{"formula": "tetragonal Al2Cu", "sg": "I4/mcm", "case": "free-standing 1.91 nm diameter [001] nanowire, 96 atoms per repeat, as Al64Cu32", "xc": "PBEsol on rescaled r2SCAN geometries", "Fermi-level DOS per atom [states/(eV atom)]": 0.389}
{"formula": "cubic Mo", "sg": "Im-3m", "case": "free-standing 0.47 nm diameter [111] nanowire, 3 atoms per repeat", "xc": "PBEsol on rescaled r2SCAN geometries", "remark": "not checked against measurements; the relaxation wasn't fully converged", "per-atom excess energy E_exc vs. bulk (0 K) [eV/atom]": 2.782, "energy relative to bulk, normalised to the nominal surface area (T = 0 K) [J/m2]": 3.38}
{"formula": "the reaction CpH* → (Cp)* + H* on Al-terminated Al3Ta(110)", "xc": "rev-vdW-DF2", "carbon-hydrogen distance in the activated complex (bond being broken) [Å]": 1.41, "modulus of the imaginary harmonic frequency of the transition structure on a rigid slab [1/cm]": 1035, "net Bader charge of the adsorbate at the transition state [e]": -0.56, "E_ZPE(TS) − E_ZPE(IS) [eV]": -0.17}
{"formula": "α-cristobalite SiO2(101) with 4.9 single silanols per nm²", "case": "surface O atom (bonded to Si, and to Mo of the adsorbate; 0.5 Å below the adsorbate-free surface's top heavy atom) beside the adsorbed product of the step O-Mo(NtBu)2(NMe2)* + NH3 → O-Mo(NtBu)2(NH2)* + HNMe2 (earlier: Mo(NtBu)2(NMe2)2 binds at O-H and loses NMe2 as HNMe2), coverage 0.61 per nm²", "xc": "r2SCAN on r2SCAN+rVV10 geometries", "remark": "the product may have lower forms", "ground-state Bader charge of O [e]": -1.42, "Bader charge on core-ionised O, counting the hole's positive charge [e]": -0.83}
{"formula": "V_O with 2 added H near the a-Al2O3/a-InGa3Zn2O8 interface", "case": "0.3 Å into the amorphous InGa3Zn2O8 from interface 1", "xc": "HISS", "remark": "one site in one model; a metastable level in HSE06; the same calculation in HSE06 missed its lab check", "+1/0 CTL referenced to the VBM of amorphous InGa3Zn2O8 [eV]": 1.89}
{"formula": "beta-Ga2O3", "sg": "C2/m", "case": "N on O's site next to N on O's site, charge +1, spin 1/2, on the O site with 3 Ga at a mean 1.87 Å and the O site with 3 Ga at a mean 1.87 Å, about C2h symmetry, nucleus: Ga with 6 O at 1.93 to 2.08 Å, 3.74 Å from the atom with the most spin, mean of 4 alike", "xc": "DD-PBE0 on HSE06 geometries", "remark": "this charge is never the stable one; the isotropic part lacks core polarization", "⁶⁹Ga isotropic hyperfine coupling [MHz]": -4.27, "⁶⁹Ga anisotropic hyperfine parameter b (A∥ = a + 2b) [MHz]": 0.38}
{"formula": "hydrogenated amorphous silicon nitride (a-SiN:H, 20 at.% H, Si44N62H26 supercell)", "case": "reaction Si-N + HBr → Si-Br + H-N of one molecule with one Si-N bond, at one 1.79 Å bond picked for a low transition state, with the attacked Si bonded to 1 H and 3 N, and the leaving N to 1 H and 2 Si at angles of 119° and 126° to the bond", "xc": "PBE0-D3(BJ) on r2SCAN+rVV10 geometries", "remark": "the glass is a bond-switching model", "calculated electronic gap of the cell at k = 0 before the gas molecule enters [eV]": 6.19}
{"formula": "Gd in place of Hf at the 180° domain wall on (100) in polar orthorhombic (Pca21) HfO2", "case": "with the tetragonal pattern kept and the polar layers in register, charge -1, defect at (0.5, 0, 0.5) of the non-polar parent's cell, one defect per 51 Å² of wall", "xc": "PBEsol on r2SCAN+rVV10 geometries", "remark": "not checked against measurements; the fixed cell favours places midway through a step; uncorrected for its images' field, which can attract the wall", "Eb to the domain wall (positive if attractive) [eV]": 0.043}